Computed values

When substitutional P on the Sb site at the Sb-core 90° Shockley partial in gallium antimonide (GaSb) (No. 216) (Burgers vector 1/6⟨112⟩, line along ⟨110⟩, glide plane (111), core structure: glide set, with the double-period reconstruction, one defect per 17.3 Å of line) is calculated with DFT-r2SCAN, the shortest interatomic distance from P in the bulk crystal (charge state 0) is 2.43 Å, the Löwdin charge of P in the bulk, charge state 0 is -0.05 e and the V_rel in bulk (charge state 0) is -19.8 Å3.